First-principles data

When MnO(SO4) (space group C2/c) is calculated with r²SCAN+U+rVV10, the formation enthalpy is -1.50 eV/atom. We ran DFT (r2SCAN) on Zr5In4 (space group I4/mmm) and found that its atomic volume is 22.5 Å^3/atom. When the (010) surface of Rh3In5SiTe (space group Fmm2) is calculated with DFT (PBEsol), the surface energy per unit area is 1.04 J m-2. We ran r²SCAN+rVV10 on PtTe (space group R-3m) and found that its bulk elastic modulus is 68 GPa. When MgVP4O12 (space group C2/c) is calculated with r²SCAN+U, the shear modulus is 45 GPa and the Young's modulus is 111 GPa. When the (0001) facet of Ti5Ta4Sn4C6 (space group P3m1) is calculated with DFT (PBEsol), the surface energy per unit area is 0.29 J m-2. We ran the study of a defect (r²SCAN, against HSE06's band edges, with one trapped carrier's self-interaction removed) on a substitutional Li impurity at the Zn site in K2MgZn5O7 (space group Pmn21) and found that its formation energy of the dopant with the Fermi level at midgap is 0.06 eV. When Pb3Ru3O10 (space group I-4m2) is calculated with DFT (r2SCAN), the shear modulus is 86 GPa and the Young's modulus is 217 GPa.